Computed values

LaCu3Al2 [P6/mmm] / vdW-DF-cx / B<sub>0</sub>: 96 GPa
ordered Hg<sub>0.6</sub>Zn<sub>0.4</sub>Se [R3m] / Stillinger-Weber (force field) / B<sub>0</sub>: 58 GPa
AgInP<sub>2</sub>SeS<sub>5</sub> [P1] / PET-MAD-S 1.6+D3(BJ) (machine-learned potential) / B<sub>0</sub>: 29 GPa
Nb<sub>4</sub>N<sub>3</sub> [Cmmm] / PET-MAD-S 1.6 (machine-learned potential) / B<sub>0</sub>: 261 GPa
GaBP2 [R3m] / PET-OMat-S (machine-learned potential) / B<sub>0</sub>: 104 GPa
Pt4Cd2InGa [P4/mmm] / PET-MAD-S 1.6 (machine-learned potential) / B<sub>0</sub>: 144 GPa
AgTlSiSe<sub>4</sub> [I-4] / DFT-r2SCAN / B<sub>0</sub>: 31 GPa
TlGeS<sub>3</sub> [P-31m] / rev-vdW-DF2 / B<sub>0</sub>: 30 GPa